Simulation summary

[r2SCAN shifted to the HSE06 gap] tetragonal Pd2BaS3 (P41212): refractive index perpendicular to the c axis at 589 nm = 2.90, RI at 589 nm (along c) = 3.64
[r2SCAN+U shifted to the HSE06 gap] ScTaVO6 (P42nm): refractive index perpendicular to the c axis at 589 nm = 2.34, RI at 589 nm (along c) = 2.36
[r2SCAN+U shifted to the HSE06 gap] rhombohedral MnBi2NaO6 (R3): refractive index perpendicular to the c axis at 589 nm = 2.87, RI at 589 nm (along c) = 2.47
[r2SCAN shifted to the HSE06 gap] SrCaCdF6 (P-31c): refractive index perpendicular to the c axis at 589 nm = 1.46, RI at 589 nm (along c) = 1.43
[r2SCAN shifted to the HSE06 gap] trigonal NpBiSrO6 (P-31c): refractive index perpendicular to the c axis at 589 nm = 2.35, RI at 589 nm (along c) = 2.03
[r2SCAN shifted to the HSE06 gap] rhombohedral TaCrBa2S6 (R-3m): refractive index perpendicular to the c axis at 589 nm = 3.85, RI at 589 nm (along c) = 4.13
[r2SCAN+rVV10 shifted to the HSE06 gap] C13H23BN2 (P21): index of refraction for b-polarized light (589 nm) = 1.64, refractive index at 589 nm nearly normal to the bc plane = 1.74, n(589 nm) at 5° from c = 1.76
[r2SCAN+U shifted to the HSE06 gap] monoclinic FeMgSi2O6 (C2/c): index of refraction for b-polarized light (589 nm) = 1.70, n(589 nm) at 23° from c = 1.70, refractive index n at 45° from [100] (λ = 589 nm) = 1.71; vs lab value: FeMgSi2O6 (phase not stated): refractive index 1.737 (at 589 nm, greatest principal value)
[r2SCAN+rVV10 shifted to the HSE06 gap] Ba(O2)F3 (P-1): refractive index n at 34° from [100] (λ = 589 nm) = 1.50, n(589 nm) at 25° from c = 1.75, n (λ = 589 nm, E at 8° to b) = 2.26
[r2SCAN shifted to the HSE06 gap] monoclinic Cu6TeSe2 (C2/c): n(589 nm) at 15° from c = 3.89, refractive index n at 16° from [100] (λ = 589 nm) = 4.39, index of refraction for b-polarized light (589 nm) = 4.99
[r2SCAN shifted to the HSE06 gap] Ag2GeS3 (Cmc21): index of refraction for a-polarized light (589 nm) = 2.90, index of refraction for b-polarized light (589 nm) = 2.89, RI at 589 nm (along c) = 3.06
[r2SCAN+rVV10 shifted to the HSE06 gap] monoclinic CuBaCsBr4 (P21/m): index of refraction for b-polarized light (589 nm) = 1.85, refractive index n at 38° from [100] (λ = 589 nm) = 1.86, n(589 nm) at 14° from c = 1.89